DFT results

Q: What does r2SCAN ΔSCF give for an O atom (neighbours Ga at 1.87 Å (which has 4 O), Ga at 1.88 Å (4 O), Zn at 2.16 Å (5 O); 1.51 Å from the defect) at an O vacancy (charge +2; the missing O was bonded to 2 In, 1 Ga and 1 Zn; nearest metals Zn at 1.9 Å, Ga at 2.0 Å, In at 2.4 Å, In at 2.6 Å and Ga at 3.3 Å) in non-crystalline In–Ga–Zn oxide with [In]:[Ga]:[Zn] = 2:1:2 (remark: not checked against measurements; a learned potential made the glass; without the cell's charged background, about 0.2 eV higher per unit of positive charge)?
A: The core-level O 1s binding-energy shift (relative to its element's mean in the defect-free film) is 0.68 eV.

Task: estimate the LAK ΔSCF on r2SCAN geometries result for an O atom (of a hydroxyl; neighbours Zn at 2.16 Å (which has 4 O), In at 2.25 Å (5 O), Zn at 2.26 Å (5 O); H at 0.974 Å; 0.97 Å from the defect) at interstitial H (charge +1; as a hydroxyl; nearest metals Zn at 2.2 Å, Zn at 2.3 Å, In at 2.7 Å, In at 2.8 Å and Zn at 2.9 Å) in amorphous In-Zn mixed oxide with a molar In-to-Zn ratio of 1:3 (remark: a learned potential made the glass; without the cell's charged background, about 0.2 eV higher per unit of positive charge).
Answer: core-level O 1s binding-energy shift (relative to its element's mean in the defect-free film) 1.69 eV

Task: estimate the LAK ΔSCF on r2SCAN geometries result for an O atom (neighbours Ga at 1.84 Å (which has 4 O), Ga at 1.85 Å (4 O), Ga at 2.15 Å (5 O)) in amorphous Ga-Zn mixed oxide with a molar Ga-to-Zn ratio of 5:1 (sample 1, generated by quenching, no defect introduced) (remark: not checked against measurements; a learned potential made the glass).
Answer: core-level O 1s binding-energy shift (relative to its element's mean in the defect-free film) -0.24 eV

Task: estimate the PBEsol ΔSCF on r2SCAN geometries result for O on N's site next to interstitial O in β-Si3N4 (space group P63/m) (charge -3, on the N site with 3 Si at 1.73 to 1.74 Å, atom: O with 2 Si at 1.73 to 1.76 Å, part of the defect) (remark: such values missed their lab check).
Answer: core-level O 1s binding-energy shift (relative to O on N's site at charge +1) -6.23 eV

Q: What does r2SCAN ΔSCF on r2SCAN+rVV10 geometries give for an O atom (in C6H20Hf2N3O3; bonded to H and 2 Hf) of the adsorbed product of the step Hf-O-H* + Hf(NMe2)4 → Hf-O-Hf(NMe2)3* + HNMe2 (earlier: HfCl4 binds at O-H and loses Cl as HCl, then H2O replaces the grafted group's Cl with OH, releasing HCl (three times)) on α-cristobalite SiO2(101) with 4.9 single silanols per nm² (coverage 0.61 per nm²) (remark: not checked against measurements; the product may have lower forms)?
A: The core-level O 1s binding-energy shift (relative to O bonded to 2 H in gaseous H2O) is -2.14 eV, the initial-state part of the O 1s shift (relative to O bonded to 2 H in gaseous H2O) is 0.58 eV and the final-state (screening) part of the O 1s shift (relative to O bonded to 2 H in gaseous H2O) is -2.72 eV.

Q: What does r2SCAN ΔSCF on HSE06 geometries give for an O atom (bonded to 2 Si at 1.63 Å with an angle of 129°; 6.0 Å into the amorphous SiO2 from the interface) in a stack of all-amorphous HfO2-on-SiO2 stack (remark: atoms' shifts narrowly missed their lab check; one small model of the interface; includes this model's interface dipole)?
A: The core-level O 1s binding-energy shift (relative to the mean line inside the amorphous HfO2) is 1.73 eV.

Task: estimate the r2SCAN ΔSCF on r2SCAN+rVV10 geometries result for an O atom (in ClMoO2; bonded to Mo, and to La of the surface; accepting an H bond from O) of the adsorbed product of the step O-H* + MoO2Cl2 → O-MoO2Cl* + HCl on hydroxylated hexagonal La2O3(0001) (10.0 OH/nm²) (0.83 nm⁻² coverage) (remark: not checked against measurements; one of several forms of this termination; the surface is metastable, as it has a lower form; the product may have lower forms; a little less sure, as it converged slowly).
Answer: core-level O 1s binding-energy shift (relative to O bonded to Mo in gaseous MoO2Cl2) -4.14 eV and final-state (screening) part of the O 1s shift (relative to O bonded to Mo in gaseous MoO2Cl2) -1.42 eV

Task: estimate the PBEsol ΔSCF on r2SCAN geometries result for an O atom (bonded to 1 Si at 1.64 Å and 2 Mo at 2.15 to 2.16 Å; 1.6 Å into the amorphous SiO2 from the electrode's outer plane) in a stack of sandwich of non-crystalline SiO2 between molybdenum (110) slabs enriched in oxygen by 1.8 atoms per nm² (remark: atoms' shifts narrowly missed their lab check; one small model of the interface; the stack has a lower, rebuilt form; the shift's zero is unsure by a few tenths of an eV).
Answer: core-level O 1s binding-energy shift (relative to the mean line 3 to 5.5 Å from the metal in the amorphous SiO2) -1.14 eV, initial-state part of the O 1s shift (relative to the mean line 3 to 5.5 Å from the metal in the amorphous SiO2) 0.40 eV and final-state (screening) part of the O 1s shift (relative to the mean line 3 to 5.5 Å from the metal in the amorphous SiO2) -1.54 eV